{"formula": "Sn₂Ru", "sg": "I4/mcm", "case": "relaxed using the r2SCAN functional", "xc": "GGA-PBEsol", "ρλ along the a axis at constant λ [×10⁻¹⁶ Ω m²]": 9.71, "ρλ along the c axis at constant λ [×10⁻¹⁶ Ω m²]": 13.4, "resistivity times electron mean free path (same λ for all states, from the directional mean of the conductivity) [×10⁻¹⁶ Ω m²]": 10.7}
{"formula": "Pt₅Ca", "sg": "P6/mmm", "case": "relaxed using the r2SCAN functional", "xc": "LAK", "ρλ along the a axis at constant λ [×10⁻¹⁶ Ω m²]": 14.6, "ρλ along the c axis at constant λ [×10⁻¹⁶ Ω m²]": 8.56, "resistivity times electron mean free path (same λ for all states, from the directional mean of the conductivity) [×10⁻¹⁶ Ω m²]": 11.8}
{"formula": "LuNiGa4", "sg": "Cmcm", "case": "r2SCAN structure, axes a < c < b", "xc": "LAK", "ρλ along the a axis at constant λ [×10⁻¹⁶ Ω m²]": 11.5, "ρλ along the b axis at constant λ [×10⁻¹⁶ Ω m²]": 28.0, "ρλ along the c axis at constant λ [×10⁻¹⁶ Ω m²]": 14.4, "resistivity times electron mean free path (same λ for all states, from the directional mean of the conductivity) [×10⁻¹⁶ Ω m²]": 15.6}
{"formula": "Hg", "sg": "P6/mmm", "case": "relaxed using the r2SCAN functional", "xc": "r2SCAN + SOC", "remark": "the lattice has imaginary phonons at 295 K in one or more functionals", "ρλ along the a axis at constant λ [×10⁻¹⁶ Ω m²]": 26.5, "ρλ along the c axis at constant λ [×10⁻¹⁶ Ω m²]": 37.6, "resistivity times electron mean free path (same λ for all states, from the directional mean of the conductivity) [×10⁻¹⁶ Ω m²]": 29.4}
{"formula": "SnCu₂Li", "sg": "P6₃/mmc", "case": "relaxed using the r2SCAN functional", "xc": "HSE06", "ρλ along the a axis at constant λ [×10⁻¹⁶ Ω m²]": 13.5, "ρλ along the c axis at constant λ [×10⁻¹⁶ Ω m²]": 13.1, "resistivity times electron mean free path (same λ for all states, from the directional mean of the conductivity) [×10⁻¹⁶ Ω m²]": 13.4}
{"formula": "Sn₂Rh", "sg": "Cmce", "case": "r2SCAN-relaxed structure, b < c < a", "xc": "LAK", "ρλ along the a axis at constant λ [×10⁻¹⁶ Ω m²]": 83.0, "ρλ along the b axis at constant λ [×10⁻¹⁶ Ω m²]": 16.6, "ρλ along the c axis at constant λ [×10⁻¹⁶ Ω m²]": 16.6, "resistivity times electron mean free path (same λ for all states, from the directional mean of the conductivity) [×10⁻¹⁶ Ω m²]": 22.7}
{"formula": "Sn₂CuLi₂", "sg": "I4₁/amd", "case": "relaxed using the r2SCAN functional", "xc": "r²SCAN", "ρλ along the a axis at constant λ [×10⁻¹⁶ Ω m²]": 15.8, "ρλ along the c axis at constant λ [×10⁻¹⁶ Ω m²]": 19.6, "resistivity times electron mean free path (same λ for all states, from the directional mean of the conductivity) [×10⁻¹⁶ Ω m²]": 16.9}
{"formula": "Rh₂KAs₂", "sg": "I4/mmm", "case": "relaxed using the r2SCAN functional", "xc": "r²SCAN", "ρλ along the a axis at constant λ [×10⁻¹⁶ Ω m²]": 17.6, "ρλ along the c axis at constant λ [×10⁻¹⁶ Ω m²]": 147, "resistivity times electron mean free path (same λ for all states, from the directional mean of the conductivity) [×10⁻¹⁶ Ω m²]": 24.9}